Calculated properties

WC run on Cu3Ag2Sn in Amm2, +2.4% uniaxial strain along [100] finished: electronic DOS in a window of about ±0.2 eV centered on the Fermi energy = 0.290 states/eV per atom
TPSS run on Fe7Ga in I4/mmm, on the lattice of Fe7Sn finished: electronic DOS in a window of about ±0.2 eV centered on the Fermi energy = 0.585 states/eV per atom, spin polarisation near the Fermi level = -31.25 %, maximum site-projected spin moment = 2.498 μ_B